{"formula": "MnRuPtAl", "sg": "F-43m", "xc": "r²SCAN", "formation energy [eV/atom]": -0.72}
{"formula": "trigonal Ba₃CdTi₂O₈", "sg": "P3̄m1, No. 164", "xc": "r²SCAN", "formation energy [eV/atom]": -3.01}
{"formula": "tetragonal Zr₃Rh₂Au", "sg": "P4/mmm, No. 123", "xc": "r²SCAN", "formation energy [eV/atom]": -0.69}
{"formula": "trigonal Rb₂PdPoO₆", "sg": "P3̄m1, No. 164", "xc": "r²SCAN", "formation energy [eV/atom]": -1.01}
{"formula": "triclinic AuICl₆", "sg": "P1̄, No. 2", "xc": "r²SCAN+rVV10", "formation energy [eV/atom]": -0.36}
{"formula": "trigonal K₃ScTa₂O₈", "sg": "P3̄m1, No. 164", "xc": "r²SCAN", "formation energy [eV/atom]": -2.88}
{"formula": "trigonal Zr₃NbAl₂", "sg": "P3̄m1, No. 164", "xc": "r²SCAN", "formation energy [eV/atom]": -0.37}
{"formula": "tetragonal Sc₃Rh₅Pd₂P₂", "sg": "I4/mmm, No. 139", "xc": "r²SCAN", "formation energy [eV/atom]": -0.99}
{"formula": "rhombohedral Ti₄VS₈", "sg": "R3̄m, No. 166", "xc": "r²SCAN", "formation energy [eV/atom]": -1.52}
{"formula": "orthorhombic Ca₂Pt₉Al₁₆", "sg": "Immm, No. 71", "xc": "r²SCAN", "formation energy [eV/atom]": -1.01}
{"formula": "K2CrSe3", "sg": "C2/c", "xc": "r²SCAN+rVV10", "formation energy [eV/atom]": -1.04}
{"formula": "monoclinic C₃H₆N₁₀O", "sg": "P2₁/c, No. 14", "xc": "r²SCAN+rVV10", "formation energy [eV/atom]": 0.06}
{"formula": "tetragonal Mg₅PdZn₂", "sg": "I4/mcm, No. 140", "xc": "r²SCAN", "formation energy [eV/atom]": -0.21}
{"formula": "monoclinic Rb₂(PF₆)F₂", "sg": "C2/m, No. 12", "xc": "r²SCAN", "formation energy [eV/atom]": -2.70}
{"formula": "monoclinic Y₂Zr₄Al₃C₃", "sg": "C2/c, No. 15", "xc": "r²SCAN", "formation energy [eV/atom]": -0.72}
{"formula": "orthorhombic CaAgSb", "sg": "Pnma, No. 62", "xc": "r²SCAN", "formation energy [eV/atom]": -0.80}
{"formula": "Ca2Pd4SnSi3", "sg": "P-4m2", "xc": "r²SCAN", "formation energy [eV/atom]": -0.73}
{"formula": "tetragonal CsTlPbF₄", "sg": "I4mm, No. 107", "xc": "r²SCAN", "formation energy [eV/atom]": -2.40}
{"formula": "hexagonal Sr₂Pd₇Al₁₂", "sg": "P6̄, No. 174", "xc": "r²SCAN", "formation energy [eV/atom]": -0.73}
{"formula": "orthorhombic cadmium metastannate", "xc": "r²SCAN", "formation energy [eV/atom]": -1.64}
{"formula": "cubic YCu₃Rh₄O₁₂", "sg": "Im3̄, No. 204", "xc": "r²SCAN+U", "formation energy [eV/atom]": -1.31}
{"formula": "orthorhombic BaSr₂Te₃", "sg": "Immm, No. 71", "xc": "r²SCAN+rVV10", "formation energy [eV/atom]": -2.05}
{"formula": "triclinic Ag₅Au₄Al", "sg": "P1̄, No. 2", "xc": "r²SCAN", "formation energy [eV/atom]": -0.11}
{"formula": "monoclinic K₂CoBr₂F₂", "sg": "C2/m, No. 12", "xc": "r²SCAN+U", "formation energy [eV/atom]": -2.11}
{"formula": "orthorhombic BaCeCuSeS₂", "sg": "Cmcm, No. 63", "xc": "r²SCAN+rVV10", "formation energy [eV/atom]": -1.91}
{"formula": "monoclinic La₃Mg₃Ni₂", "sg": "C2/m, No. 12", "xc": "r²SCAN", "formation energy [eV/atom]": -0.19}
{"formula": "CaCu4P3", "sg": "P4/mmm", "xc": "r²SCAN", "formation energy [eV/atom]": -0.47}
{"formula": "AcCuIO6", "sg": "C2", "xc": "r²SCAN", "formation energy [eV/atom]": -1.47}
{"formula": "orthorhombic BaSrCdBiAs", "sg": "Cmc2₁, No. 36", "xc": "r²SCAN+rVV10", "formation energy [eV/atom]": -1.06}
{"formula": "cubic La₃Al₅S₁₂", "sg": "Ia3̄d, No. 230", "xc": "r²SCAN", "formation energy [eV/atom]": -1.76}
{"formula": "rhombohedral TlBa₃US₆", "sg": "R3̄c, No. 167", "xc": "r²SCAN+rVV10", "formation energy [eV/atom]": -1.99}
{"formula": "Y4Mg7Ge6", "sg": "C2/m", "xc": "r²SCAN", "formation energy [eV/atom]": -0.62}